First-principles data

compound & symmetry & case & functional & 50% quantile of the κ$_L$-weighted phonon frequency distribution [cm^-1] & 90% quantile of the κ$_L$-weighted phonon frequency distribution [cm^-1] \\
\hline
N$_3$YZn$_3$ & P6$_3$/mmc & at 600 K & r²SCAN & 110 & 244 \\
SrBiCuOSe2 & P21/m & at 300 K & r²SCAN & 34 & 536 \\
monazite-type anhydrous calcium sulfate & P2$_1$/c & at 300 K & r²SCAN & 71 & 215 \\
AgO$_6$SbSr$_3$ & R-3c & at 600 K & r²SCAN & 64 & 268 \\
AgMnS$_4$Sn & Imma & at 300 K & r²SCAN & 35 & 149 \\
CuRbS$_4$Y$_2$ & Cmcm & at 300 K & r²SCAN & 47 & 107 \\
Tb2SiO4Se & Pbcm & at 600 K & r²SCAN & 54 & 332 \\
NiPtS4 & P2/m & at 300 K & r2SCAN+rVV10 & 78 & 146 \\